First-principles data

Q: What does MACE-MPA-0 (machine-learned potential) give for orthorhombic NbVO4 (Cmmm, #65) (+2% (100) biaxial strain)?
A: The strain energy per atom is 10.69 meV atom⁻¹ and the mean in-plane stress (negative in compression) is 7.112 GPa.